Simulation summary

1. neodymium monoselenide (100) (Fm-3m) on iridium(100) (Fm-3m): r2SCAN+rVV10 work per unit area to separate the interface into two free surfaces 3.11 J m-2, shortest interfacial contact distance 2.85 Å, contact potential difference Φ(film) − Φ(substrate) -3.32 eV
2. scandium monosulfide (100) (Fm-3m) on magnesium selenide (100) (Fm-3m): r2SCAN+rVV10 (remark: this method failed a lab check: work of separation) work per unit area to separate the interface into two free surfaces 0.438 J m-2
3. neodymium monoselenide (100) (Fm-3m) on HfRu(110) (Pm-3m): r2SCAN+rVV10 work per unit area to separate the interface into two free surfaces 1.91 J m-2, shortest interfacial contact distance 2.78 Å, contact potential difference Φ(film) − Φ(substrate) -1.91 eV
4. R-3c LaCuO3(11-20) on Ama2 Sr2GeSe4(100): r2SCAN+rVV10 (remark: this method failed a lab check: work of separation) work per unit area to separate the interface into two free surfaces 1.04 J m-2
5. gold(100) (Fm-3m) on MgSe<sub>2</sub>(100) (Pa-3): r2SCAN+rVV10 (remark: this method failed a lab check: work of separation) work per unit area to separate the interface into two free surfaces 0.922 J m-2
6. LuIr<sub>2</sub>(110) (Fd-3m) on yttrium orthoaluminate (001) (Pnma): r2SCAN+rVV10 (remark: this method failed a lab check: work of separation) work per unit area to separate the interface into two free surfaces 3.30 J m-2
7. R-3m BaSiF6(10-10) on R-3m SrZrN2(10-14): r2SCAN+rVV10 work per unit area to separate the interface into two free surfaces 0.418 J m-2, shortest interfacial contact distance 2.56 Å, interface dipole potential step ΔV 0.0705 eV
8. P-3m1 MgCl2(0001) on R-3m RbSmO2(0001): r2SCAN+rVV10 work per unit area to separate the interface into two free surfaces 0.147 J m-2, shortest interfacial contact distance 3.51 Å, interface dipole potential step ΔV 0.215 eV
9. Fm-3m CaF2(110) on F-43m YNiBi(110): r2SCAN+rVV10 work per unit area to separate the interface into two free surfaces 0.840 J m-2, shortest interfacial contact distance 2.22 Å, interface dipole potential step ΔV -1.78 eV
10. tungsten disulfide (0001) (P6<sub>3</sub>/mmc) on AgCd<sub>2</sub>GaS<sub>4</sub>(110) (Pmn2<sub>1</sub>): r2SCAN+rVV10 work per unit area to separate the interface into two free surfaces 0.245 J m-2, shortest interfacial contact distance 3.13 Å, interface dipole potential step ΔV -0.103 eV
11. R-3m SrCN2(01-12) on Pmc21 AlGaN2(100) [wurtzite (11-20)]: r2SCAN+rVV10 work per unit area to separate the interface into two free surfaces 1.06 J m-2, shortest interfacial contact distance 1.92 Å, interface dipole potential step ΔV -1.48 eV
12. copper(I) iodide (110) (F-43m) on zinc telluride (110) (F-43m): r2SCAN+rVV10 work per unit area to separate the interface into two free surfaces 0.691 J m-2, shortest interfacial contact distance 2.52 Å, interface dipole potential step ΔV 0.00850 eV
13. nickel(II) sulfide (10-11) (R3m) on yttrium disilicide (103) (I4<sub>1</sub>/amd): r2SCAN+rVV10 work per unit area to separate the interface into two free surfaces 1.60 J m-2, shortest interfacial contact distance 2.17 Å, contact potential difference Φ(film) − Φ(substrate) 1.15 eV
14. BaTiSi<sub>3</sub>O<sub>9</sub>(0001) (P-6c2) on copper indium diselenide (101) (I-42d): r2SCAN+rVV10 work per unit area to separate the interface into two free surfaces 0.804 J m-2, shortest interfacial contact distance 2.10 Å, interface dipole potential step ΔV -1.04 eV
15. bilayer LaI3: r2SCAN+rVV10 energy per unit area required to separate the layers 0.221 J m-2, interlayer shear stiffness 12.1 GPa/nm, interlayer distance between facing atomic planes 2.20 Å
16. Pnma YF3(101) on P63mc CdSe(11-20): r2SCAN+rVV10 work per unit area to separate the interface into two free surfaces 0.323 J m-2, shortest interfacial contact distance 2.40 Å, interface dipole potential step ΔV -0.262 eV